crystal  space group  case  theory  result
lanthanum bismuth telluride (La2BiTe)  I41/amd, #141  (001) surface plane, 9.7 Å thick film  DFT-r2SCAN  ⟨dNN⟩ 3.214 Å; z_max − z_min of the slab's atomic positions 6.947 Å; closest atom–atom distance 3.105 Å
Cu3In intermetallic  P63/mmc, #194  (0001) surface plane, 10.7 Å thick film  DFT-r2SCAN  ⟨dNN⟩ 2.603 Å; z_max − z_min of the slab's atomic positions 9.183 Å; closest atom–atom distance 2.528 Å
CaScPt2Ga2 intermetallic  P-3m1, #164  (11-20) surface plane, 8.7 Å thick film  DFT-r2SCAN  ⟨dNN⟩ 2.632 Å; z_max − z_min of the slab's atomic positions 6.809 Å; closest atom–atom distance 2.463 Å
α-MoB(100) surface  -  4.7 Å thick film  DFT-r2SCAN  ⟨dNN⟩ 2.021 Å; z_max − z_min of the slab's atomic positions 3.044 Å; closest atom–atom distance 1.781 Å
Ge2Te3  R-3m  (11-20) surface, 6.1 Å film  DFT-PBEsol  ⟨dNN⟩ 2.704 Å; z_max − z_min of the slab's atomic positions 4.176 Å; closest atom–atom distance 2.613 Å
Ta2WB2  P4/mbm  (100) surface, 9.1 Å film  DFT-r2SCAN  ⟨dNN⟩ 2.165 Å; z_max − z_min of the slab's atomic positions 7.942 Å; closest atom–atom distance 1.805 Å
Pd4Cu3In2 intermetallic  C2/m, #12  (100) surface plane, 8.0 Å thick film  DFT-r2SCAN  ⟨dNN⟩ 2.595 Å; z_max − z_min of the slab's atomic positions 6.950 Å; closest atom–atom distance 2.384 Å
CrAsTe(100) surface  Pca21, #29  12.6 Å thick film  DFT-HSE06  ⟨dNN⟩ 2.549 Å; z_max − z_min of the slab's atomic positions 11.16 Å; closest atom–atom distance 2.471 Å
NaSO2(001) surface  P2/c, #13  11.5 Å thick film  DFT-PBEsol  ⟨dNN⟩ 1.719 Å; z_max − z_min of the slab's atomic positions 10.16 Å; closest atom–atom distance 1.517 Å
NaSrBi intermetallic  P-62m, #189  (10-10) surface plane, 14.4 Å thick film  DFT-HSE06  ⟨dNN⟩ 3.255 Å; z_max − z_min of the slab's atomic positions 12.93 Å; closest atom–atom distance 3.112 Å
AuAg4 intermetallic  -  (110) thin film, ≈9-Å-thick layer, film plane {210} in the underlying cubic frame, outermost Ag exchanged for Pd  DFT-PBEsol  ⟨dNN⟩ 2.723 Å; thickness between the outermost atoms 7.584 Å; distance from a substituted site to the nearest host atom in the film 2.654 Å
yttrium scandium sulfide (YSc5S6)  C2/m, #12  (010) surface plane, 16.5 Å thick film  DFT-r2SCAN  ⟨dNN⟩ 2.570 Å; z_max − z_min of the slab's atomic positions 15.12 Å; closest atom–atom distance 2.461 Å
titanium vanadium carbide (Ti3V2C5)  C2/m, #12  (010) surface plane, 6.3 Å thick film  DFT-r2SCAN  ⟨dNN⟩ 2.059 Å; z_max − z_min of the slab's atomic positions 4.320 Å; closest atom–atom distance 1.948 Å
TaSmNaKO5(100) surface  P4/nmm, #129  5.7 Å thick film  DFT-PBEsol  ⟨dNN⟩ 2.075 Å; z_max − z_min of the slab's atomic positions 4.590 Å; closest atom–atom distance 1.837 Å
magnesium zirconium antimonide (MgZrSb)  -  (100) thin film, roughly 11 angstroms thick, using the ordered phase's crystallographic axes, outermost magnesium atoms replaced by indium  DFT-PBEsol  ⟨dNN⟩ 2.931 Å; thickness between the outermost atoms 8.936 Å; distance from a substituted site to the nearest host atom in the film 3.056 Å
indium gallium aluminum nitride (InGa2Al2N5)  I4mm, #107  (110) surface plane, 6.4 Å thick film  DFT-HSE06  ⟨dNN⟩ 1.994 Å; z_max − z_min of the slab's atomic positions 4.747 Å; closest atom–atom distance 1.928 Å
PdPbF6  R-3m  (11-20) surface, 7.3 Å film  DFT-HSE06  ⟨dNN⟩ 1.987 Å; z_max − z_min of the slab's atomic positions 6.323 Å; closest atom–atom distance 1.870 Å
Sc3Ru2NiSn3  P-62m  (10-10) surface, 19.2 Å film  DFT-r2SCAN  ⟨dNN⟩ 2.690 Å; z_max − z_min of the slab's atomic positions 17.66 Å; closest atom–atom distance 2.605 Å
Sc4OsCl4  C2/c  (110) surface, 15.9 Å film  DFT-r2SCAN  ⟨dNN⟩ 2.668 Å; z_max − z_min of the slab's atomic positions 14.85 Å; closest atom–atom distance 2.617 Å
Pb4CdS5  I4  (110) surface, 19.4 Å film  DFT-HSE06  ⟨dNN⟩ 2.684 Å; z_max − z_min of the slab's atomic positions 17.91 Å; closest atom–atom distance 2.503 Å
LaOsGe3  I4mm  (100) surface, 17.7 Å film  DFT-r2SCAN  ⟨dNN⟩ 2.570 Å; z_max − z_min of the slab's atomic positions 15.92 Å; closest atom–atom distance 2.366 Å
BiSr4Te2Br(100) surface  I4/mmm, #139  9.9 Å thick film  DFT-HSE06  ⟨dNN⟩ 3.262 Å; z_max − z_min of the slab's atomic positions 6.842 Å; closest atom–atom distance 3.179 Å
yttrium scandium nitride (YSc2N3)  Pmmn, #59  (100) surface plane, 8.1 Å thick film  DFT-r2SCAN  ⟨dNN⟩ 2.172 Å; z_max − z_min of the slab's atomic positions 6.699 Å; closest atom–atom distance 2.070 Å
Sr6GeN2(010) surface  C2/m, #12  5.3 Å thick film  DFT-r2SCAN  ⟨dNN⟩ 2.533 Å; z_max − z_min of the slab's atomic positions 3.761 Å; closest atom–atom distance 2.410 Å
Ni2TbB2C(100) surface  I4/mmm, #139  3.5 Å thick film  DFT-PBEsol  ⟨dNN⟩ 1.795 Å; z_max − z_min of the slab's atomic positions 1.892 Å; closest atom–atom distance 1.469 Å
HfCuZn  P-6m2  (11-20) surface, 12.8 Å film  DFT-r2SCAN  ⟨dNN⟩ 2.568 Å; z_max − z_min of the slab's atomic positions 11.00 Å; closest atom–atom distance 2.410 Å
Au4Ag3Al intermetallic  P4/mmm, #123  (110) surface plane, 8.4 Å thick film  DFT-r2SCAN  ⟨dNN⟩ 2.762 Å; z_max − z_min of the slab's atomic positions 6.974 Å; closest atom–atom distance 2.612 Å
magnesium mercury sulfide (MgHgS2)  Cm, #8  (010) surface plane, 3.8 Å thick film  DFT-PBEsol  ⟨dNN⟩ 2.379 Å; z_max − z_min of the slab's atomic positions 2.599 Å; closest atom–atom distance 2.365 Å
CuTiGeSi(100) surface  P4/nmm, #129  10.8 Å thick film  DFT-r2SCAN  ⟨dNN⟩ 2.492 Å; z_max − z_min of the slab's atomic positions 9.506 Å; closest atom–atom distance 2.414 Å
TiNb3Ga2  -  (010) film, about 13 Å thick (on the ordered crystal's own axes), with Zn for the outermost Ga  DFT-PBEsol  ⟨dNN⟩ 2.690 Å; thickness between the outermost atoms 10.58 Å; distance from a substituted site to the nearest host atom in the film 2.660 Å
Nb2Ti2CN3(010) surface  C2/m, #12  6.1 Å thick film  DFT-r2SCAN  ⟨dNN⟩ 2.012 Å; z_max − z_min of the slab's atomic positions 4.779 Å; closest atom–atom distance 1.914 Å
strontium iodide (SrI2)  R-3m, #166  2D sheet, 2 monolayers  HSE06+D3  ⟨dNN⟩ 3.295 Å; thickness between the outermost atoms 10.71 Å; mean layer spacing 7.148 Å